Computed values

At the r²SCAN+rVV10 level, rhombohedral K2Sn2O3 shows an enthalpy of formation of -1.63 eV/atom.

According to r2SCAN meta-GGA, Ti3Pd2Te (I4/mmm) has an enthalpy of formation of -0.56 eV/atom.

At the r2SCAN meta-GGA level, Cu2Re3N6 (P63/mcm) shows an enthalpy of formation of -0.02 eV/atom.

At the r2SCAN meta-GGA level, CdZnGe2P4 (I-4) shows an enthalpy of formation of -0.22 eV/atom.

According to r2SCAN meta-GGA, rhenium heptoxide (Re2O7) (P21/c) has an enthalpy of formation of -1.63 eV/atom. When Re2O7 (P212121) is measured, the formation enthalpy is -1240.1 kJ/mol (298 K).

According to r2SCAN meta-GGA, LiAlSi3O8 (P-1) has an enthalpy of formation of -3.01 eV/atom.

According to r2SCAN meta-GGA, ScPtAs (F-43m) has an enthalpy of formation of -1.26 eV/atom.

According to r2SCAN meta-GGA, Ce3Nb2Si3 (P63/mcm) has an enthalpy of formation of -0.49 eV/atom.